Simulation summary

Sn2Se3 (C2/m) by r2SCAN+rVV10 -> atomic volume 26.0 Å³/atom
orthorhombic ordered Mg1.5Zn0.5Cu (Cmmm) by GGA-PBEsol -> heat of formation -0.06 eV/atom
tetragonal CoIr5 (P4/mmm) by HISS -> net magnetic moment μ 0.40 μ_B/atom
PdAg5 (Cmmm) by GGA-PBEsol (remark: without LO-TO splitting) -> ω_max(Γ) 187 cm⁻¹
hexagonal Cu3Ni2Sr (P6/mmm) by PET-OMat-S (machine-learned potential) -> minimum optical phonon frequency ω_min at the Γ point (imaginary modes negative) 95.42 cm⁻¹
orthorhombic MoV3Si2 (Cmmm) by HSE -> minimum optical phonon frequency ω_min at the Γ point (imaginary modes negative) 169.4 cm⁻¹
tetragonal In4TaHf (P4/mmm), (001) biaxial strain, ε = +1% by MS2 -> electronic density of states near the Fermi level (within about 0.2 eV) 0.489 states/eV per atom
rhombohedral ordered GaP0.25As0.25Sb0.5 (R3m), at a pressure of 3 GPa by r²SCAN -> minimum optical phonon frequency ω_min at the Γ point (imaginary modes negative) 40.39 cm⁻¹
monoclinic WLuO4 (P2/c), (010) biaxial strain, ε = +2.4% by r2SCAN+D3(BJ) -> electronic density of states near the Fermi level (within about 0.4 eV) 0.445 states/eV per atom, strain energy 12.29 meV per atom, average in-plane stress (tensile positive) 6.820 GPa
orthorhombic Li3Na3TePo2 (Imm2), +2.25% [001] uniaxial strain, lateral dimensions fixed by GGA-PBEsol -> static dielectric constant 9.6
trigonal Ba3As2 (P-3m1) by GGA-PBEsol -> atomic volume 36.3 Å³/atom
monoclinic SnAlTiPbO6 (Pm) by r²SCAN -> electronic density of states near the Fermi level (within about 0.4 eV) 0.203 states/eV per atom
tetragonal Mo2W5Nb (I4/mmm) by rMS-RPBEl -> electronic density of states near the Fermi level (within about 0.2 eV) 0.483 states/eV per atom
tetragonal Cu2RhSc (P4/mmm) by TPSS -> electronic density of states near the Fermi level (within about 0.2 eV) 0.194 states/eV per atom
cubic GaCo2Ge (Fm-3m), (001) biaxial strain, ε = +1.5% by PBEsol+DMFT -> largest lasting magnetic moment of any d shell in the paramagnetic regime 0.355 μB, largest unscreened (instantaneous) d-shell local moment 1.384 μB, mass enhancement m*/m 1.666
GeSi10C (P3m1), -1% biaxial strain in the (0001) plane by GGA-PBEsol -> minimum optical phonon frequency ω_min at the Γ point (imaginary modes negative) 63.72 cm⁻¹
trigonal Cu2GeSe3 (P31m) by PET-OMat-S (machine-learned potential) -> c44 14.77 GPa, Poisson's ratio (Voigt–Reuss–Hill average) 0.387, vL (polycrystal) 3.801 km s⁻¹, polycrystalline shear wave velocity 1.633 km s⁻¹, Debye temperature from elastic wave velocities 194.4 K [measured: Cu2GeSe3 (Imm2): transverse speed of sound = 2.41 km/s (298 K, ultrasonic); Cu2GeSe3 (high-temperature cubic, F-43m): longitudinal speed of sound = 4.02 km/s (polycrystal, ultrasonic); Cu2GeSe3 (tetragonal): Debye temperature = 168 K (300 K)]
diamond (C), (110) biaxial strain, ε = -1.2% by PET-OMAD-S (machine-learned potential) -> lattice thermal conductivity (κxx + κyy + κzz)/3 at 300 K 2245 W m⁻¹ K⁻¹, direction-averaged lattice contribution to the thermal conductivity at 300 K with every element isotopically pure 2948 W m⁻¹ K⁻¹ [measured: unstrained C (diamond, Fd-3m): thermal conductivity = 19.5 W/(cm K) (polycrystal, 298 K, CVD, 0.5 mm thick, 30 um grains, steady-state heat flow)]
triclinic Hg6S2TeSe3 (P1) by r2SCAN+D3(BJ)-ATM -> ΔH_mix relative to Hg3SSe2 (Cc) and Hg3STe2 (Cc) 3.364 meV per atom
rhombohedral In4AsBi3 (R3m) by r²SCAN -> calculated bandgap 0.00 eV
In4Al2P3Sb3 (P3m1), +0.8% uniaxial strain along [11-20] by mBEEF -> atomic volume 28.5 Å³/atom
Mg2HgO3 (P4/nmm) by LAK -> calculated bandgap 0.00 eV
tetragonal Pt2ScYMg (I-4m2) by PET-OMat-S (machine-learned potential) (remark: without LO-TO splitting) -> ω_max(Γ) 334 cm⁻¹
monoclinic H4SnN2F2 (C2/m) by rVV10 (remark: without LO-TO splitting) -> ω_max(Γ) 3374 cm⁻¹